Simulation summary

DFT-PBEsol run on YGa2AlN4 (Pm), -1.6% uniaxial strain along [100] finished: maximum first-shell bond length around nitrogen = 2.284 Å, strain averaged over the two transverse directions = 0.483 %
DFT (r2SCAN) run on Sc5In2N7 (C2/m), -2.25% biaxial strain in the (001) plane finished: maximum first-shell bond length around nitrogen = 2.328 Å, strain along the (001) plane normal = 1.299 %
DFT-PBEsol run on ordered CrZr₀.₅Ti₀.₅N₂ (Pmm2), uniaxial strain ∥ [010]: +1.5% finished: maximum first-shell bond length around nitrogen = 2.201 Å, strain averaged over the two transverse directions = -0.231 %
DFT (LDA) run on orthorhombic MgGeN2 (Pna21), -2% biaxial strain in the (001) plane finished: maximum first-shell bond length around nitrogen = 2.070 Å, strain along the (001) plane normal = 1.300 %
DFT (LDA) run on ordered W₀.₅Mo₀.₅N (Pmm2), under biaxial strain of +0.5% in the (010) plane finished: maximum first-shell bond length around nitrogen = 2.198 Å, strain along the (010) plane normal = -0.357 %
DFT (r2SCAN) run on Sc2InAl3N6 (Cm), -3% biaxial strain in the (001) plane finished: maximum first-shell bond length around nitrogen = 2.790 Å, strain along the (001) plane normal = 3.871 %
DFT-PBEsol run on InN₃Sc₂ (Immm), under biaxial strain of +2.4% in the (001) plane finished: maximum first-shell bond length around nitrogen = 2.340 Å, strain along the (001) plane normal = -1.247 %
DFT-PBE run on GeSi2N4 (P21/m), +0.8% biaxial strain in the (001) plane finished: maximum first-shell bond length around nitrogen = 1.871 Å, strain along the (001) plane normal = -0.578 %
DFT-PBE run on N₈Nb₇Zr (C2/m), under biaxial strain of -1% in the (010) plane finished: maximum first-shell bond length around nitrogen = 2.317 Å, strain along the (010) plane normal = 0.907 %
DFT-PBE run on orthorhombic MgN₂Si (Pna2₁), uniaxial strain ∥ [100]: -1% finished: maximum first-shell bond length around nitrogen = 1.766 Å, strain averaged over the two transverse directions = 0.258 %
DFT-PBEsol run on AlGa2N3 (Cmc21), +2.4% uniaxial strain along [010] finished: maximum first-shell bond length around nitrogen = 1.963 Å, strain averaged over the two transverse directions = -0.569 %
DFT-PBEsol run on ordered Sc₀.₅In₀.₁₂₅Al₀.₂₅Ga₀.₁₂₅N (P2/m), uniaxial strain ∥ [010]: +1% finished: maximum first-shell bond length around nitrogen = 2.322 Å, strain averaged over the two transverse directions = -0.209 %
DFT-PBE run on ordered Hf₀.₅Zr₀.₂₅Ti₀.₂₅N (Pmm2), under biaxial strain of +2% in the (001) plane finished: maximum first-shell bond length around nitrogen = 2.314 Å, strain along the (001) plane normal = -1.315 %
DFT-PBE run on Al₂N₆Sc₃Y (C2), under biaxial strain of -1% in the (001) plane finished: maximum first-shell bond length around nitrogen = 2.329 Å, strain along the (001) plane normal = 0.406 %
DFT-PBEsol run on Zn3In2Si3N8 (Pm), -1% uniaxial strain along [100] finished: maximum first-shell bond length around nitrogen = 2.071 Å, strain averaged over the two transverse directions = 0.259 %
DFT-PBEsol run on ordered Y₃Sc₀.₅Ga₀.₅N₄ (P2/m), under biaxial strain of -1.2% in the (001) plane finished: maximum first-shell bond length around nitrogen = 2.419 Å, strain along the (001) plane normal = 0.637 %
DFT-PBEsol run on ordered Ta₀.₅Nb₀.₅N (C2/m), under biaxial strain of -3% in the (001) plane finished: maximum first-shell bond length around nitrogen = 2.240 Å, strain along the (001) plane normal = 2.093 %
DFT-PBE run on YSc4N5 (Immm) finished: maximum first-shell bond length around nitrogen = 2.377 Å
DFT-PBEsol run on Ge2SiN4 (P21/m), -1.5% biaxial strain in the (001) plane finished: maximum first-shell bond length around nitrogen = 1.846 Å, strain along the (001) plane normal = 1.157 %
DFT-PBE run on AlNZr₃ (Cmcm), under biaxial strain of -1.5% in the (001) plane finished: maximum first-shell bond length around nitrogen = 2.328 Å, strain along the (001) plane normal = 1.027 %
DFT-PBE run on N₃NbTiZr (Imm2), under biaxial strain of -0.8% in the (001) plane finished: maximum first-shell bond length around nitrogen = 2.288 Å, strain along the (001) plane normal = 0.642 %
DFT-PBE run on ordered Ge₁.₅Si₁.₅N₄ (Pm), uniaxial strain ∥ [001]: +2% finished: maximum first-shell bond length around nitrogen = 1.880 Å, strain averaged over the two transverse directions = -0.567 %
rev-vdW-DF2 run on BN (Fmm2), +1.5% biaxial strain in the (010) plane finished: maximum first-shell bond length around nitrogen = 1.471 Å, strain along the (010) plane normal = 0.109 %
DFT (r2SCAN) run on AlN₃Sc₂ (Immm), under biaxial strain of -1.5% in the (001) plane finished: maximum first-shell bond length around nitrogen = 2.251 Å, strain along the (001) plane normal = 0.676 %